First-principles data

- amorphous In-Zn-O with In:Zn = 1:3, Zn atom (bonded to 4 O; 3.86 Å from the defect) at interstitial H (charge -1; as a hydroxyl; nearest metals Zn at 2.4 Å, Zn at 2.5 Å, Zn at 2.6 Å, Zn at 2.6 Å and Zn at 2.7 Å): LAK on r2SCAN geometries (remark: such values missed their lab check; a learned potential made the glass; it may ionize in a larger cell; metals trap two of the electrons, and in HSE06 such forms are almost never as stable as charge +1) QCC C_Q for Zn-67 26.9 MHz